First-principles data

Task: estimate the BEEF-vdW on rescaled rev-vdW-DF2 geometries result for the Si-terminated CoSi$_{2}$(111) slab with one Ag atom substituted for Si in its uppermost atomic plane (remark: the same calculation in rev-vdW-DF2 missed its lab check on pure metals; the thin clean slab is slightly more stable with its upper planes slid).
Answer: substitution energy (Ag taken from solid Ag, Si returned to solid Si) 1.13 eV and segregation energy (from the like site 6.1 Å deep, negative if this site is favored) -1.19 eV

Task: estimate the r2SCAN+rVV10 on rescaled rev-vdW-DF2 geometries result for Pt in place of one Si atom 0.6 Å below the Co/Si-terminated CoSi(100) surface (remark: the same calculation in rev-vdW-DF2 missed its lab check on pure metals; the slab may have a lower magnetic state; the clean slab may be magnetic).
Answer: substitution energy (Pt taken from solid Pt, Si returned to solid Si) 1.73 eV

Task: estimate the r2SCAN+rVV10 on rescaled rev-vdW-DF2 geometries result for P in place of one Si atom in the top plane of the Si-terminated hexagonal MoSi2(10-11) surface (remark: the same calculation in rev-vdW-DF2 missed its lab check on pure metals).
Answer: substitution energy (P taken from gaseous PH3 minus 3/2 H2, Si returned to solid Si) -0.93 eV and segregation energy (from the like site 4.5 Å deep, negative if this site is favored) -1.07 eV

Task: estimate the rev-vdW-DF2 result for Rh(100) with one top-layer Rh atom replaced by Sn (remark: this method missed its lab check on pure metals).
Answer: substitution energy (Sn taken from solid α-Sn, Rh returned to solid Rh) -2.12 eV and segregation energy (from the like site 3.7 Å deep, negative if this site is favored) -1.66 eV

Task: estimate the rev-vdW-DF2 result for N-doped stepped Ir(211) (one substitutional dopant in the top plane) (off-site relaxation of N) (remark: this method missed its lab check on pure metals).
Answer: substitution energy (N taken from gaseous NH3 minus 3/2 H2, Ir returned to solid Ir) 0.98 eV and segregation energy (from the like site 4.6 Å deep, negative if this site is favored) -3.53 eV

Q: What does BEEF-vdW on rescaled rev-vdW-DF2 geometries give for a single Ga_Ru defect on a site 2.3 Å under the stepped (10$\bar{1}$5) surface of Ru (remark: the same calculation in rev-vdW-DF2 missed its lab check on pure metals)?
A: The substitution energy (Ga taken from gaseous GaH3 minus 3/2 H2, Ru returned to solid Ru) is -1.74 eV and the segregation energy (from the like site 3.9 Å deep, negative if this site is favored) is -0.24 eV.

Task: estimate the RPBE on rescaled rev-vdW-DF2 geometries result for a single O_Si defect 0.4 Å beneath the Si-terminated NbSi$_{2}$(10$\bar{1}$2) surface (off-site relaxation of O) (remark: the same calculation in rev-vdW-DF2 missed its lab check on pure metals).
Answer: substitution energy (O taken from gaseous H2O minus H2, Si returned to solid Si) -0.28 eV and segregation energy (from the like site 4.1 Å deep, negative if this site is favored) -3.32 eV

Task: estimate the r2SCAN+rVV10 on rescaled rev-vdW-DF2 geometries result for a single Al impurity on a subsurface Ni site 1.7 Å deep in ferromagnetic Ni(100) (remark: the same calculation in rev-vdW-DF2 missed its lab check on pure metals).
Answer: substitution energy (Al taken from solid Al, Ni returned to ferromagnetic solid Ni) -1.43 eV and segregation energy (from the like site 5.2 Å deep, negative if this site is favored) 0.05 eV